## bixbyite In2O3 (No. 206), titanium substituting for indium next to the oxygen self-interstitial (Ti_{In}–O_{i}), in its lowest form at each charge
DD-r2SCAN results
remark: not checked against measurements
relaxation volume for q = +2, E_F at the VBM: 3.1 Å³
relaxation volume at charge +2, Fermi level at the bottom of the conduction band: 14.5 Å³

## SeO2Br → SeOBr + O (gas phase)
ωB97M-V//ωB97X-D3(BJ) results
remark: not checked against measurements
bond dissociation energy (BDE) at 0 K: 2.35 eV

## amorphous indium gallium oxide with an atomic In:Ga ratio of 1:1, O atom (bonded to 3 In and 1 Ga; 3.72 Å from the defect) at interstitial H (charge -1; as H on metal; nearest metals Ga at 1.7 Å, In at 2.0 Å, Ga at 3.3 Å, In at 3.3 Å and In at 3.4 Å)
r²SCAN results
remark: not checked against measurements; a learned potential made the glass; usually not the lowest form at this charge; without the cell's charged background, about 0.2 eV higher per unit of positive charge; with the core hole its sign may differ
O 1s binding energy shift in the initial-state approximation, relative to the O mean in the pristine film: 0.01 eV
initial-state oxygen 1s core-electron binding energy minus that of the same atom without the defect: -0.54 eV

## single gas-phase pair of neutral Rh and Os atoms, lowest electronic state found, the interaction energy over the bare nuclei's repulsion
scalar-relativistic r2SCAN results
remark: not checked against measurements; lacks spin-orbit coupling, which matters here
screening function Φ(R = 1.8 Å): 1.01e-06
screening function Φ(R = 2 Å): -0.000121
screening function Φ(R = 2.2 Å): -0.000159

## the reaction Ru(Me-amd)2(CO)2* → Ru(Me-amd)(CO)2* + Me-amd* on Ru(0001) precovered with 10.1 H per nm², 1.59 nm² cell, Me-amd: N,N'-dimethylacetamidinate
rev-vdW-DF2 results
remark: the search may have missed a lower arrangement of the layer; DFT didn't follow the whole path
Ru-N bond length in the transition state (breaking bond): 2.13 angstrom
imaginary frequency of the transition state (magnitude, rigid slab): 80 1/cm
Bader charge on the adsorbate in the transition state (net): -0.85 e
zero-point energy contribution to the forward activation barrier: -0.04 eV

## short-circuited Ru(0001)/HfO2(111)/Ru(0001) capacitor with a polar Pca2_1 film, 6 cation planes thick, hcp Ru strained to fit the film, abrupt single-domain model, polarization counted from cubic fluorite
TASK on r2SCAN+rVV10 geometries results
remark: the same calculation in HSE06 missed its lab check
Schottky barrier for electrons Φ_Bn (P away from the contact): 2.61 eV
n-type SBH (polarization into the interface): 2.84 eV
p-type SBH (polarization away from the interface): 3.21 eV
depth of the valence-band maximum below the electrode Fermi level (P toward the interface): 2.98 eV

## Cl on an outer site of N in free-standing monolayer MoSi2N4
HSE06 results
most stable charge state for E_F at midgap: 0.00 e
most positive thermodynamically stable charge: 0.00 e
lowest thermodynamically stable charge state: -1 e

## SiH2(NEt2)2 adsorbed on bare AlN(10-10), coverage 0.59 per nm², intact
r2SCAN+rVV10 results
remark: partly dissociated, with a bond stretched by over 18%
energy cost of deforming the surface to its adsorbed geometry: 0.95 eV
adsorbate strain energy (distortion/interaction analysis): 4.92 eV
interaction energy of the strained adsorbate and surface in the distortion/interaction analysis: -10.40 eV
change in nonlocal dispersion energy on adsorption: -0.87 eV

## Ga2O3 in the amorphous phase, Ga atom (neighbours O at 1.84, 1.85 and 1.86 Å; nearest metal Ga at 2.94 Å; 1.66 Å from the defect) with the most spin in its sphere at an O vacancy (charge +1; the missing O was bonded to 3 Ga; nearest metals Ga at 1.7 Å, Ga at 1.8 Å, Ga at 2.1 Å, Ga at 3.1 Å and Ga at 3.1 Å)
LAK on r2SCAN geometries results
remark: a learned potential made the glass; this form is never the stable one in HSE06
local s spin magnetization inside the PAW sphere: 0.130 electrons
p-orbital spin population in the atom's PAW sphere: 0.116 electrons
d component of the site-projected spin magnetisation (PAW sphere): 0.004 electrons

## the aqueous cleavage of the Si-N bond of Si(OH)3-NHBH2 (a cluster model of SiBN) by acid hydrolysis with H3O⁺, 3 further explicit waters, etchant at 1 mol/L, associative path
r2SCAN-D4/SMD//B3LYP-D4 results
remark: this method missed its lab check; probably too high, as the hydronium must stay beside the bond
Gibbs free energy of association of the separated reactants into the reactant complex at 25 °C: 22.2 kJ mol⁻¹
Gibbs free energy of the first transition state (Si-O bond formation) relative to the separated reactants at 25 °C: 92.6 kJ mol⁻¹
G(adduct intermediate) − G(separated reactants) at 25 °C: 69.8 kJ mol⁻¹
G_rel of the second TS (Si–N bond rupture with 2 H transfers, 25 °C, isolated reactants = 0): 64.6 kJ mol⁻¹
product-complex free energy at 25 °C, referenced to the free reactants: -7.2 kJ mol⁻¹

## RhCl3 adsorbed on Si-terminated MnP-type RhSi(011) (axes b < a < c)
optB88-vdW//rev-vdW-DF2 results
remark: the same calculation in rev-vdW-DF2 missed its lab check on binding energies; some starts fell apart, so it may be short-lived
ΔG of adsorption at 200 °C and a pressure of 10 Pa, harmonic adsorbate model: -3.40 eV
ΔG of adsorption at 300 °C and a pressure of 10 Pa, harmonic adsorbate model: -3.11 eV
ΔG of adsorption at 400 °C and a pressure of 10 Pa, harmonic adsorbate model: -2.83 eV

## adsorbate-free GaN(10-10), etch step *GaCl + HCl(g) → *GaCl-Cl + H (on 1 N) (HCl splitting its H-Cl bond; once the site has reacted with 1 HCl), 0.99 nm² cell
RPBE//r2SCAN+rVV10 results
remark: not checked against measurements
binding energy of the reactant to the surface (negative if bound): -0.21 eV

## diamond cubic Si (No. 227), interstitial osmium atom (Os_{i}), charge -1, spin 1/2, about D2d symmetry, nucleus: Si with 4 Si at 2.30 to 2.35 Å, 4.77 Å from the atom with the most spin, mean of 4 alike
r2SCAN on HSE06 geometries results
remark: the isotropic part lacks core polarization
isotropic hyperfine interaction with the ²⁹Si nucleus: 4.75 MHz
anisotropic part b of the silicon-29 hyperfine interaction (where A∥ = a + 2b): 0.37 MHz

## the reaction MoI* + H* → Mo* + HI* on Mo(111)
RPBE//rev-vdW-DF2 results
energy barrier measured from the isolated adsorbed reactants: 2.51 eV

## (110) 180° domain wall in orthorhombic Pca21 Hf0.75Zr0.25O2, a twin that exchanges a and b, by the operation (b,a,-c), cations ordered with one Zr in each 12-atom cell
HSE06 on r2SCAN+rVV10 geometries results
remark: not checked against measurements
σ_DW: 495.8 mJ/m²
barrier for the whole wall to move one step, with oxygen staying in its cation tetrahedron: 90.7 mJ/m²

## Ru solutes at the symmetric Σ11 (113)[1-10] tilt boundary in fcc Cu, substituting for Cu, 3.14 solute atoms per nm²
LAK + Landauer transport results
remark: the same calculation in r2SCAN missed its lab check on pure metals' clean boundaries; the solute hardly binds there; the solute's site lies off the boundary plane; may not be converged
ΔRA relative to the clean boundary: 0.504 fΩ m²
areal resistance: 0.571 fΩ m²
average probability of electron reflection: 39.2 %
area-normalised Landauer conductance, G/A: 0.6870 ×10¹⁵ S/m²

## unterminated a-InGaZnO4 slab, etch step CH2F2(g) → CH2F (on 1 O) + F (on 2 Zn) (CH2F2 breaking its C-F bond), 1.16 nm² cell
r2SCAN+rVV10 results
remark: not checked against measurements; one patch of a glass that a learned potential made
binding energy of the reactant to the surface (negative if bound): -0.88 eV
reaction energy from separated reactants to product: -1.75 eV

## titanium aluminum carbide Ti2AlC (No. 194), oxygen diffusing interstitially, in the slowest direction, along [001]
r2SCAN + harmonic transition-state theory results
remark: not checked against measurements; one saddle of the network is mostly a move of host atoms, with an assumed prefactor; reaching this path from the most stable site may cost more
log₁₀ D (D in m²/s) at 100 °C: -66.6
log₁₀ D (D in m²/s) at 400 °C: -39.4
log₁₀ D (D in m²/s) at 800 °C: -26.9
Arrhenius activation energy E_a of diffusion at 400 °C: 4.50 eV
log10 of the diffusion pre-exponential factor D_0 (m²/s) at 400 °C: -5.7

## gas-phase reaction GaMeCl2 → GaMeCl + Cl
a collision-limit estimate on PBE0-D3(BJ) results
remark: not checked against measurements
log10 of an upper bound on the high-pressure rate constant in s⁻¹ at 200 °C: -29.6
log10 of an upper bound on the high-pressure rate constant in s⁻¹ at 300 °C: -21.5
log10 of an upper bound on the high-pressure rate constant in s⁻¹ at 400 °C: -15.8

## a shorted capacitor of wurtzite Al0.75Sc0.25N (0001) between Cu(111) electrodes, 8 cation planes thick, ordered alloy with zigzag chains of the rarer cation, fcc Cu strained to fit the film, abrupt single-domain model
r2SCAN+rVV10 results
remark: the same calculation in HSE06 missed its lab check
Schottky barrier for electrons Φ_Bn (P away from the contact): 2.12 eV
n-type SBH (polarization into the interface): 2.20 eV
p-type SBH (polarization away from the interface): 1.98 eV
depth of the valence-band maximum below the electrode Fermi level (P toward the interface): 1.91 eV

## α-Al2O3, iron substituting for aluminum (Fe_{Al}), net spin 2 μB at charge +1 and 3 μB at charge 0, in a metastable form at charge 0
HISS results
remark: a lower electronic state was found; such values missed their lab check
E_em^vert (e⁻ capture, initial q = +1): 5.69 eV
vertical optical transition energy for electron ionization at q = 0: 8.55 eV
vertical emission energy for radiative capture of a hole by the defect in charge state 0: 0.89 eV
E_abs for hole photoemission to the valence band from q = +1 (vertical): 3.75 eV

## an O vacancy in amorphous In-Ga-Zn oxide (In:Ga:Zn = 1:2:1)
HSE06 + transition-state theory with r2SCAN prefactors results
remark: a learned potential made the glass; not checked against measurements
standard deviation among samples of the activation energy of the defect diffusivity D, charge +2, 100 to 400 °C: 0.25 eV

## interstitial Ru atom in amorphous SiOC with 9% C and no H, charge +3, Fermi level at mid-gap, mean over cells' lowest sites
DD-PBE0 on r2SCAN geometries results
remark: not checked against measurements; the glass is a bond-switching model; this method may prefer other sites
formation energy with μ_Ru set to the energy of an isolated Ru atom: 3.37 eV

## α-GeTe, beryllium substituting for germanium (Be_{Ge})
r2SCAN+rVV10 results
minimum Be–Te interatomic distance in charge state 0: 2.39 angstrom
Δr(Be) from the lattice site, q = 0: 0.98 angstrom

## Si40O40N18C10H14 model of amorphous SiOCN with 11 at.% hydrogen, reaction Si-N + HF → Si-F + H-N of one molecule with one Si-N bond, at one 1.75 Å bond picked for a low product, with the attacked Si bonded to 2 O and 2 N, and the leaving N to 3 Si at angles of 125° and 126° to the bond
r2SCAN+rVV10 results
remark: not checked against measurements; the glass is a bond-switching model
energy of the unreacted molecule adjacent to the bond vs. the isolated molecule and guest-free glass: -0.48 eV

## Ni(111) with adsorbed NiI
optB88-vdW//rev-vdW-DF2 results
remark: the same calculation in rev-vdW-DF2 missed its lab check
reaction energy of formation from solid nickel, gaseous HI and gaseous H2: -1.00 eV

## gas-phase dissociative ionization e⁻ + ZrCl3(NEtMe) → ZrCl2(NEtMe)⁺ (rearranged) + Cl + 2 e⁻
B2GP-PLYP-D3(BJ)//ωB97X-D3(BJ) results
remark: not checked against measurements
E_th (thermochemical, 0 K): 11.60 eV

## reaction Ni(CH2CHCH2)(Cp)* → Ni(Cp)* + CH2CHCH2* on Ni-terminated δ-Ni2Si(100) (axes b < a < c)
RPBE//rev-vdW-DF2 results
remark: this method puts whole depositions too far uphill
Δ_rE for separately adsorbed species: -0.64 eV

## gas-phase abstraction Cu(iPr-amd) + Cl → Cu(CH3CH(CH3)NC(CH3)NC(CH3)CH3) + HCl, iPr-amd: N,N'-diisopropylacetamidinate
PBE0-D3(BJ)//ωB97X-D3(BJ) results
remark: the same calculation in ωB97M-V missed its lab check on activation energies; the saddle lies below the separated products
ΔH‡(298 K) relative to separated reactants on the doublet surface: -149.5 kJ mol⁻¹

## reaction Pt(cod)* → Pt* + cod* on Si-terminated PtSi(011) (axes b < a < c), cod: 1,5-cyclooctadiene
harmonic transition-state theory on r2SCAN+rVV10//rev-vdW-DF2 results
remark: the same calculation in rev-vdW-DF2 missed its lab check on barriers; the saddle has no imaginary mode on a rigid slab
log10 k_f(200 °C) in s⁻¹: -4.9
log10 k_f(300 °C) in s⁻¹: -1.8
log10 k_f(400 °C) in s⁻¹: 0.3
log₁₀(k_−1/s⁻¹), reverse step, per site with θ = 1 for each reacting adsorbate, T = 300 °C: 3.0

## gaseous Ti(NMe2)3(StBu)
PBE0-D3(BJ) results
shortest centre–ligand Ti–N bond length: 1.872 angstrom
longest Ti–N coordination distance at the Ti center: 1.892 angstrom
d_Ti-S (central atom-ligand bond): 2.345 angstrom
intrinsic atomic orbital (IAO) charge of the central Ti atom: 1.23 e
Bader charge of the central Ti atom: 2.04 e

## Ni_Co defect 1.9 Å beneath the Co/Si-terminated (110) surface of CoSi2
rev-vdW-DF2 results
remark: this method missed its lab check on pure metals
substitution energy (Ni taken from ferromagnetic solid Ni, Co returned to ferromagnetic solid Co): 0.00 eV
ΔE_seg (this site minus the equivalent site at 3.8 Å depth): -0.05 eV